HSE06 predicts that sodium gallate (NaGaO2) (space group I-42d, No. 122) has a calculated band gap of 4.53 eV.
r²SCAN+U gives Fe6 O7 Zn1 (space group P-6, No. 174) an energy of formation of -1.43 eV per atom.